(101)-oriented alpha-cristobalite SiO2 with 4.9 Q3 Si-OH surface sites per nm², band of the Mo-H stretch of MoH bonded to two N and O (one mode per cell) at the reacting site after the step O-Mo(NMe2)3* → O-MoH(NMe2)2* + MeN=CH2 (earlier: Mo(NMe2)4 binds at O-H and loses NMe2 as HNMe2), in-plane cell area of 1.6 nm² by DFT (PBEsol) (remark: not checked against measurements; the product may have lower forms; rough, from few k-points) => infrared intensity per cell, sum of the two in-plane polarizations 510 km/mol